r2SCAN on HSE06 geometries run on wurtzite GaN, Ca_{Ga}-Cd_{Ga} associate, charge +1, spin 3/2, about C1 symmetry, nucleus: N with 2 Ga at 1.91 Å, 1 Cd at 2.16 Å and 1 Ca at 2.25 Å, 3.83 Å from the atom with the most spin (remark: a state with opposed spins is lower; the ground state is unsure; in a test radical the isotropic part was over 25% off the all-electron value) finished: ¹⁴N isotropic hyperfine coupling constant = 13.0 MHz, dipolar hyperfine coupling T of ¹⁴N (A∥ = A_iso + 2T) = 9.18 MHz